Task: estimate the evGW0@r²SCAN result for monoclinic Ge₄SeTe₃ (space group Cm).
Answer: calculated band gap 0.57 eV